Simulation summary

Crystal & Symmetry & Case & Method & Remark & Result \\
\hline
rutile titanium dioxide & P4$_2$/mnm, no. 136 & defect pair of an O vacancy defect and an Al-on-Ti substitution, charge 0, spin 1/2, about C1 symmetry, nucleus: Ti with 6 O at 1.86 to 2.04 Å, 2.8 Å from the atom with the most spin & PBEsol on HSE06 geometries & - & net unpaired spin inside the atomic Voronoi polyhedron 0.175 electrons \\
β-silicon nitride & P6$_3$/m, no. 176 & defect pair of a P-on-Si substitution and a C-on-N substitution, charge -1, spin 1/2, on the N site with 3 Si at a mean 1.74 Å, about Cs symmetry, nucleus: Si with 4 N at 1.71 to 1.74 Å, 5.87 Å from the atom with the most spin, mean of 2 alike & DD-PBE0 on HSE06 geometries & this charge is never the stable one & net unpaired spin inside the atomic Voronoi polyhedron 0.006 electrons \\
diamond cubic Si & Fd-3m & Ga on Si's site next to a vacancy of Si, charge -1, spin 1, about C3v symmetry, nucleus: Si with 4 Si at 2.36 to 2.37 Å, 3.98 Å from the atom with the most spin, mean of 3 alike & DFT-HSE06 & - & net unpaired spin inside the atomic Voronoi polyhedron 0.025 electrons; site-projected net spin of s character (PAW sphere) 0.002 electrons; net p-electron spin within the atom's projector augmented-wave sphere 0.009 electrons; N$_d$↑ − N$_d$↓ in the atom's PAW sphere 0.001 electrons \\
4H-SiC & P63mc & W on Si's site, 4H polytype, charge +1, spin 1/2, on the quasi-cubic site of Si, about Cs symmetry, nucleus: Si with 4 C at 1.88 to 1.89 Å, 3.18 Å from the atom with the most spin & DD-PBE0 on HSE06 geometries & - & net unpaired spin inside the atomic Voronoi polyhedron 0.024 electrons \\
rutile tin dioxide & P4$_2$/mnm, no. 136 & Fe-on-Sn substitution, charge +1, spin 3/2, about D2h symmetry, nucleus: Sn with 6 O at 2.05 to 2.15 Å, 3.72 Å from the atom with the most spin, mean of 4 alike & r2SCAN on HSE06 geometries & the ground state is unsure & net unpaired spin inside the atomic Voronoi polyhedron 0.001 electrons \\
α-quartz SiO2 & P3221 & Al on Si's site, charge +1, spin 1, about C2 symmetry, nucleus: Si with 4 O at 1.59 to 1.69 Å, 1.69 Å from the atom with the most spin, mean of 2 alike & DD-PBE0 on HSE06 geometries & HSE06, which gave the structure, may spread the hole too far & net unpaired spin inside the atomic Voronoi polyhedron -0.013 electrons \\
hexagonal lanthanum oxide & - & defect pair of an O vacancy defect and an O vacancy defect, charge -2, spin 1, on the O site with 6 La at a mean 2.73 Å and the O site with 4 La at a mean 2.39 Å, about Cs symmetry, nucleus: La with 7 O at 2.32 to 2.74 Å, 6.64 Å from the atom with the most spin, mean of 2 alike & r2SCAN on HSE06 geometries & - & net unpaired spin inside the atomic Voronoi polyhedron 0.005 electrons \\
MgO & Fm-3m & P on O's site, charge +2, spin 1/2, about C2 symmetry, nucleus: P with 1 O at 1.74 Å and 4 Mg at 2.24 to 2.41 Å, part of the defect and with the most spin & r2SCAN on HSE06 geometries & this charge is never the stable one & net unpaired spin inside the atomic Voronoi polyhedron 0.556 electrons \\